Calculated properties

When the bismuth antimonide BiSb [P6_3/mmc, No. 194] is calculated with PBEsol, the average DOS within approximately ±0.2 eV of the Fermi level is 0.447 states/eV per atom, the Fermi velocity averaged over the Fermi surface is 7.404 10⁵ m/s and the ΔE relative to P2/m is 69.45 meV per atom. We ran rSCAN on MnP-type NiSi ((001)-plane biaxial strain: -2%) and found that its average DOS within approximately ±0.2 eV of the Fermi level is 0.286 states/eV per atom. When L10 NiFe [P4/mmm] is calculated with r2SCAN, the average DOS within approximately ±0.2 eV of the Fermi level is 0.592 states/eV per atom, the Fermi velocity averaged over the Fermi surface is 5.320 10⁵ m/s, the degree of spin polarisation around E_F is -56.53 %, the G_Hill is 78.97 GPa, the Hill-averaged Young's modulus is 208.5 GPa and the c11 is 348.9 GPa. We ran PBE+D3(BJ) on InAlB2N4 [P3m1, No. 156] and found that its average DOS within approximately ±0.2 eV of the Fermi level is 0.306 states/eV per atom. We ran r2SCAN on intermetallic Pt3Ni3Sn2 [P-4m2, No. 115] (remark: doubtful) and found that its average DOS within approximately ±0.2 eV of the Fermi level is 0.387 states/eV per atom. When ordered PtGe0.5Si0.5 [P2_1/m, No. 11] (at the lattice parameters of Ni2GeSi) is calculated with PBEsol, the average DOS within approximately ±0.2 eV of the Fermi level is 0.203 states/eV per atom. We ran r2SCAN+rVV10 on VWN2Se2 [P4/mmm, No. 123] ((001)-plane biaxial strain: +1.5%) (remark: doubtful: the average over energy may be far from the value at the Fermi level itself, and can even change the other way) and found that its average DOS within approximately ±0.2 eV of the Fermi level is 0.396 states/eV per atom and its degree of spin polarisation around E_F is 6.88 %. We ran GFN1-xTB (tight binding) on anti-CdI2-type Ti2O ((0001)-plane biaxial strain: +1.5%) and found that its average DOS within approximately ±0.2 eV of the Fermi level is 2.083 states/eV per atom, its Fermi velocity averaged over the Fermi surface is 0.820 10⁵ m/s, its elastic strain energy is 4.921 meV per atom and its avg. in-plane stress (+ = tension) is 3.677 GPa. When ZrN [P63/mmc] (+0.5% uniaxial strain along [0001]) is calculated with AM05, the average DOS within approximately ±0.2 eV of the Fermi level is 0.269 states/eV per atom. When the tungsten molybdenum chromium nitride W2MoCrN4 [P3m1, No. 156] ((10-10)-plane biaxial strain: +1%) is calculated with revTPSS (remark: doubtful), the average DOS within approximately ±0.2 eV of the Fermi level is 0.458 states/eV per atom. We ran PW91 on intermetallic AgNiCuAl [P4mm, No. 99] and found that its average DOS within approximately ±0.2 eV of the Fermi level is 0.384 states/eV per atom. We ran PBEsol on the strontium gallium vanadium nitride Sr2GaVN4 [P4mm, No. 99] and found that its average DOS within approximately ±0.2 eV of the Fermi level is 0.094 states/eV per atom.